{"compound": "Ru", "space_group": "P63/mmc", "system": "ordered alloy with Ti on 1 of 16 Ru sites, neutral Ru15Ti cell of symmetry P-6m2, in tension along [0001], other stresses relaxed", "method": "PBEsol", "σ_true at 1% tensile strain [GPa]": 5.43, "σ_true at 2.5% tensile strain [GPa]": 12.9, "σ_true at 5% tensile strain [GPa]": 23.7, "σ_true at 7.5% tensile strain [GPa]": 32.5, "σ_true at 10% tensile strain [GPa]": 38.0, "σ_true at 11.2% tensile strain [GPa]": 39.0}
{"compound": "cubic gallium(III) antimonide (GaSb)", "space_group": "F-43m", "system": "under uniaxial tension along [210], all other stress components relaxed", "method": "PBEsol", "σ_true at 1% tensile strain [GPa]": 0.71, "σ_true at 2.5% tensile strain [GPa]": 1.75, "σ_true at 5% tensile strain [GPa]": 3.37, "σ_true at 7.5% tensile strain [GPa]": 4.84, "σ_true at 10% tensile strain [GPa]": 6.14, "σ_true at 12.5% tensile strain [GPa]": 7.19}